amorphous In-Ga-Zn-O (In:Ga:Zn = 10:1:1), In atom (bonded to 6 O at 2.12 to 2.39 Å), defect-free, quenched sample 1; HSE06 on r²SCAN geometries (remark: such values missed their lab check, which had only other elements; a learned potential made the glass); ¹¹⁵In nuclear quadrupole coupling constant (C_Q) -206 MHz
amorphous In-Ga-Zn-O (In:Ga:Zn = 3:1:1), Ga atom (bonded to 4 O at 1.80 to 1.91 Å), defect-free, quenched sample 1; LAK on r²SCAN geometries (remark: such values missed their lab check; a learned potential made the glass); C_Q(⁷¹Ga) 19.1 MHz
antipolar orthorhombic (Pbca) HfO2 with Be on 9.38% of the cation sites and compensating vacancies on 4.69% of the O sites, stress-free, one quasi-random Hf29Be3O61 cell; r²SCAN+rVV10; ECN(Be) 3.2; average bond length of Be 1.609 Å; ECN(Hf) 6.6; average bond length of Hf 2.122 Å; ECN(O) 3.0; average bond length of O 2.044 Å
dissociation of adsorbed CH3N(CH)CH2 into adsorbed CH3N(CH)CH and H on Ir(111); r²SCAN+rVV10//rev-vdW-DF2 (remark: the same calculation in rev-vdW-DF2 missed its lab check); activation energy from the adsorbed reactant 0.52 eV
monoclinic (P21/c) ZrO2 with La on 3.12% and Gd on 3.12% of cation sites and compensating vacancies on 1.56% of O sites, stress-free, one quasi-random Zr30LaGdO63 cell; r²SCAN+rVV10; ECN(O) 3.4; average bond length of O 2.147 Å
L12 Al3Sc, point defect Ni(Sc); DFT (PBEsol) (remark: not checked against measurements); P_min, lowest principal value of the elastic dipole tensor Pij (P > 0 for expansion) -4.2 eV; second-largest principal component of the elastic dipole tensor (positive if the defect expands the lattice) -4.2 eV; largest principal value of the elastic dipole tensor (positive for lattice expansion) 0.5 eV
aqueous half-reaction [MoO2F2(OH)(H2O)]⁻ + e⁻ ⇌ [MoOF2(OH)3]²⁻; PBE0-D3(BJ)/SMD//B3LYP-D4 with 12 explicit outer waters (remark: the method's mean absolute error on like measurements is 0.19 V); E⁰ vs. standard hydrogen electrode -0.04 V
amorphous In-Ga-Zn-O (In:Ga:Zn = 1:3:6), O atom (bonded to 1 In, 1 Ga and 2 Zn; 2.31 Å from the defect) at an O vacancy (charge +2; the missing O was bonded to 2 In, 1 Ga and 1 Zn; nearest metals In at 2.0 Å, Zn at 2.2 Å, Ga at 2.3 Å, In at 2.7 Å and Zn at 3.3 Å); DFT (r2SCAN) (remark: not checked against measurements; a learned potential made the glass; includes a lasting rearrangement of the glass; without the cell's charged background, about 0.2 eV higher per unit of positive charge; with the core hole its sign may differ); O 1s XPS binding energy shift (initial-state approximation) referenced to the mean of all O sites in the defect-free film 0.05 eV; initial-state contribution to the O 1s binding energy shift, referenced to the same atom with no defect present 0.61 eV
interstitial Ga atom in normal-density a-SiO2 generated by bond switching, charge +1, mean over cells' lowest sites; DFT (r2SCAN) (remark: the glass is a bond-switching model); QB(Ga) 0.88 e; total magnetic moment 0 μB
amorphous InGaZnO4 with 6.9 OH groups/nm², C atom (bonded to 3 H and Si; one of 3 alike) of intact adsorbed SiMe3Cl, coverage 0.86 per nm²; r²SCAN+rVV10 (remark: one small patch, and a learned potential made the glass; the surface is metastable, as it has a lower form; partly dissociated, with a bond stretched by over 18%; at best metastable, as a reacted form is lower); C-H bond distance 1.09 Å; C-Si bond distance 1.87 Å; height h above the top non-H atom of the adsorbate-free slab 0.9 Å
outward migration of carbon at the Al/Ni-terminated (110) surface of NiAl, 1.4 C atoms/nm², from its most stable site up to 2.15 Å deep to that on the surface; BEEF-vdW on rescaled rev-vdW-DF2 geometries (remark: not checked against measurements); ZPE-uncorrected overall barrier 0.04 eV
clean Si(001)-(2×1) with a single substitutional As in the top layer, at the nearest equivalent site not directly bonded to the reaction site, reaction SiH2Cl2(g) → SiHCl2* + H* (dissociative adsorption) at the two atoms of one dimer (bare Si and bare Si), 2.36 nm² cell; transition-state theory on r²SCAN+rVV10 (remark: this method missed its lab check on barriers); common logarithm of the barrier-crossing frequency per free site, in s⁻¹, from the gas at 1 Torr and 400 °C 2.3; common logarithm of the barrier-crossing frequency per free site, in s⁻¹, from the gas at 1 Torr and 600 °C 2.2; common logarithm of the barrier-crossing frequency per free site, in s⁻¹, from the gas at 1 Torr and 800 °C 2.1; common logarithm of the barrier-crossing frequency per free site, in s⁻¹, from the gas at 1 Torr and 1000 °C 2.0; log10[k(400 °C)/s⁻¹], starting from the adsorbed state 10.8; log10[k(600 °C)/s⁻¹], starting from the adsorbed state 11.1
gas-phase ion-pair formation e⁻ + PHEt → PEt⁺ + H⁻ + e⁻; ωB97M-V//ωB97X-D3(BJ) (remark: not checked against measurements); minimum energy thermochemically required for the reaction at 0 K 10.46 eV
van der Waals heterostructure of monolayer MoSe2 on polar monolayer In2S3 (α-In2Se3 structure), 2×2 on √3×√3 cells, rotated by 30°, the polar layer strained to fit, the polar layer's dipole towards MoSe2, which lies on its fourfold side; HSE06 on r²SCAN+rVV10 geometries (remark: not checked against measurements); valence band offset (MoSe2 VBM minus polar-layer VBM) 0.229 eV; valence band maximum of MoSe2 relative to the vacuum level below the polar layer -7.441 eV; conduction band offset of MoSe2 relative to the polar layer -0.053 eV; conduction band edge Ec of MoSe2 with respect to the vacuum level beneath the polar layer -5.512 eV
CH2CHCH + O → CHCHCH + OH reaction with all species adsorbed on Co(0001); rev-vdW-DF2 (remark: this method missed its lab check); E_act vs. separately adsorbed reactants 1.09 eV
single P_Si defect 0.6 Å beneath the Si-terminated (111) surface of C54-TiSi2, axes a < b < c; RPBE on rescaled rev-vdW-DF2 geometries (remark: the same calculation in rev-vdW-DF2 missed its lab check on pure metals; the clean surface is partly reconstructed); substitutional impurity formation energy (μ_P set by gaseous PH3 minus 3/2 H2, μ_Si by bulk solid Si) -0.59 eV; energy change on moving the impurity to this site from an equivalent site 4.4 Å below the surface -0.48 eV